Calculated properties

LaGeSbO6 in P312, #149
functional: HSE
calculated Eg^dir: 5.72 eV
calculated band-gap energy (incl. SOC): 5.52 eV

Ba3Ca2Si2N6 in C2/c, #15
functional: HSE
calculated band gap: 2.68 eV

Sr3Ga8 in Immm, (011) surface
functional: r²SCAN
specific surface energy: 0.82 J/m2

KCuSe in P63/mmc
functional: perturbation theory (r2SCAN)
high-frequency dielectric constant used as input to AMSET: 6.5

Lu6WO12 in R-3
functional: HSE
calculated Eg^dir: 4.41 eV

K2NaAlP2 in Ibam, #72
functional: HSE
calculated Eg^dir: 2.64 eV

RuPt3 in P4/nmm
functional: r²SCAN
crystal density: 19.20 g/cc
energy above the convex hull of competing phases: 2 meV atom⁻¹
cohesive energy per atom: 5.85 eV per atom
DOS at the Fermi level: 1.33 per eV per atom

CdInAlTe4 in I-4, #82
functional: HSE06+D3
calculated Eg^dir: 2.12 eV
crystal density: 5.70 g/cc
energy above the convex hull of competing phases: -5 meV atom⁻¹